First-principles data

Formula & Case & Functional & Remark & Ni 2p3/2 CLS relative to the substrate component [eV] \\
\hline
bare NiSi(010), in the setting Pnma, whose b is the shortest axis & surface Ni atom (bonded to 4 Si, and to I of the adsorbate; level with the adsorbate-free surface's top heavy atom; one of 4 alike) beside reacted SiI4 (split into I2Si (on Ni and Si) and 2 × I (on Ni and Si)), coverage 0.89 per nm² & PBEsol ΔSCF on r²SCAN+rVV10 geometries & its lab check passed, but had no case like this; the thin slab distorts; the surface is metastable, as it has a lower form; other products may be lower & -0.84 \\